First-principles data

CaNbN₂ [R3̄m], double counting: following, bands: r2scan, kelvin: 600, wavelength: 633 by r2SCAN+DMFT at 600 K with no U on the anions -> energy gap of the paramagnetic phase in the DMFT optical-response calculation 0.0 eV, R(633 nm) from DMFT 21 %, absorption coefficient at a wavelength of 633 nm from dynamical mean-field theory 13.6 per μm, DMFT optical conductivity integrated up to 0.5 eV, normalized to the band-structure value 94 %, DMFT-calculated solar-weighted absorptance of the optically smooth metal 56 %, DMFT luminous transmittance of a 10 nm thick film 56 %
tetragonal Li$_2$Mn$_2$GeAs [P4mm, tetragonal], double counting: fixed, bands: r2scan, kelvin: 600, wavelength: 5000 by r2SCAN+DMFT at 600 K with no U on the anions and a fixed double counting -> energy gap of the paramagnetic phase in the DMFT optical-response calculation 0.0 eV, R(5000 nm) from DMFT 71 %, absorption coefficient at a wavelength of 5000 nm from dynamical mean-field theory 16.2 per μm, DMFT optical conductivity integrated up to 0.5 eV, normalized to the band-structure value 69 %, flat-surface solar absorptivity calculated by DMFT 52 %, T$_{vis}$ of a 10 nm metal film from DMFT 35 %